First-principles data

According to HSE, Mg2ZnHg4Te7 (R3m) has an average volume per atom of 34 Å3/atom. According to PET-OMat-S (machine-learned potential), Fe3Ga2Si4 (Cmcm) has a lowest zone-center optical phonon frequency (negative if imaginary) of 103.1 cm-1. According to SevenNet-l3i5 (machine-learned potential), KScSSe (R3m) has an arithmetic mean of the Voigt and Reuss shear moduli of 26.26 GPa, an E_Hill of 66.20 GPa, an elastic stiffness c11 of 83.28 GPa, an elastic stiffness c12 of 27.08 GPa, an elastic stiffness c13 of 27.96 GPa and an elastic stiffness c33 of 82.01 GPa. According to GGA-PBEsol, InNaS (R-3m) has a formation energy from the elements of -0.2 eV atom⁻¹. At the HSE level, Mg2MnCl6 (C2/m) (ferromagnetic (110) sheets with alternating magnetization) shows a magnetic moment per atom of 0.0 μB per atom. According to AM05, TlLaIn2Cl6 (R3) has an average volume per atom of 36 Å3/atom. At the r²SCAN level, AuAl8 (I4/mmm) (-1.5% (100) biaxial strain) shows a DOS within ~0.2 eV of EF of 0.305 states/eV per atom, a strain energy Es of 4.639 meV atom⁻¹ and a mean in-plane stress σ∥ (positive = tensile) of -3.238 GPa. At the r²SCAN level, Tl4AsP3S8Se8 (C2) (same cell size and shape as In4AsP3S8Se8) shows a hole conductivity effective mass (directional harmonic mean) of 0.624 m_e. At the GGA-PBEsol level, Ti2CoPt2Si4 (P-3m1) shows an average volume per atom of 15 Å3/atom. At the PET-OMAD-S (machine-learned potential) level, Rh3Zn2Bi (P-3m1) (remark: without LO-TO splitting) shows an ω_max(Γ) of 191 cm-1. According to r²SCAN, CoNiAg2Al6 (Amm2) has a DOS within ~0.2 eV of EF of 0.234 states/eV per atom. At the MS-PBEl level, NbRu3O8 (C2/m) (pressure: 5 GPa) shows a DOS within ~0.4 eV of EF of 0.617 states/eV per atom. At the r²SCAN level, CsHg (P-1) shows a formation energy from the elements of -0.3 eV atom⁻¹. At the GGA-PBEsol level, Ru3Ni (P4/mmm) shows a DOS within ~0.2 eV of EF of 1.344 states/eV per atom, a mean carrier speed at the Fermi energy of 3.826 10⁵ m/s, an arithmetic mean of the Voigt and Reuss shear moduli of 166.3 GPa, an E_Hill of 422.8 GPa, a VRH Poisson's ratio of 0.271 and a longitudinal wave speed cL in a polycrystal of 6.690 km/s. At the r²SCAN level, CdSc4P4Se (R3m) shows a crystal density of 3.102 g/cm3, a mean distance to the closest neighbouring atom of 2.556 angstrom, a lattice parameter a of 4.221 angstrom, a c of 51.55 angstrom and an average distance from the Sc site to its 4 nearest neighbors of 2.569 angstrom. At the r²SCAN level, Cu10AlIn (P-62m) ((0001) plane strained biaxially by +2%, remaining dimensions unchanged) shows a mean distance to the closest neighbouring atom of 2.582 angstrom, a shortest Cu–neighbor distance in the first coordination shell of 2.553 angstrom and a maximum distance from Cu to its first-shell neighbors of 2.745 angstrom. According to PET-OMAD-S (machine-learned potential), Sc4CSeS2 (Imma) (Imma atomic arrangement with 46% mixed pairs) has an energy relative to the Cmmm ordering of 57.92 meV atom⁻¹. At the r²SCAN level, Ni3P (I-4) (+2.4% uniaxial strain along [001]) shows a DOS within ~0.4 eV of EF of 0.614 states/eV per atom, a strain energy Es of 2.499 meV atom⁻¹ and a uniaxial normal stress (compression negative) of 3.285 GPa. According to DD-RSH-CAM, C16H10ZnN4O2 (P-1) has a theoretical electronic band gap of 4.7 eV. According to MACE-MPA-0+D3(BJ) (machine-learned potential), C16H8Br2As2O2 (P2_1/c) has a VRH Poisson's ratio of 0.346. According to HSE, ScV2O6 (C2/m) has a theoretical electronic band gap of 0.0 eV. According to PBEsol+SOC, UNiSb (P63/mmc) (remark: doubtful: this method may have relaxed the cell to another structure than the given one) has a DOS within ~0.2 eV of EF of 1.708 states/eV per atom. At the HSE level, MgSO (Imm2) shows an average volume per atom of 15 Å3/atom. According to GGA-PBEsol, In8AlGaAs10 (Cm) ([010] axis strained uniaxially by +2%) has a strain energy Es of 2.538 meV atom⁻¹ and a uniaxial normal stress (compression negative) of 1.510 GPa. At the OFR2 level, Ba2MnGa2O6 (R-3m) shows a magnetic moment per atom of 0.3 μB per atom. At the r²SCAN level, La3SeO3 (R-3) (same cell size and shape as La3SO3) shows a theoretical electronic band gap of 0.4 eV. At the r2SCAN+D3(BJ) level, NiS2 (P63mc) shows a K0 of 55 GPa. When NiS2 (vaesite, Pa-3) is measured, the bulk modulus is 109 GPa (linear P-V fit to 4 GPa, static compression). At the LDA level, Zr2NiSi2 (Immm) shows a DOS within ~0.2 eV of EF of 0.717 states/eV per atom. At the LDA level, CeS (Fm-3m) shows a DOS within ~0.2 eV of EF of 2.736 states/eV per atom and a mean carrier speed at the Fermi energy of 1.085 10⁵ m/s. According to vdW-DF-cx, Cd2Pb (Fm-3m) (same cell size and shape as Mg2Pb) has a lowest zone-center optical phonon frequency (negative if imaginary) of 103.0 cm-1. According to LDA, K2NiF4-type Sr2MoO4 has a DOS within ~0.2 eV of EF of 0.364 states/eV per atom. According to PBEsol+DMFT, MnRh5Cu2 (I4/mmm) (+1.6% biaxial strain in the (100) plane) has a max. long-lived d moment (PM state) of 3.350 μB and a largest instantaneous d-electron local moment of 3.595 μB.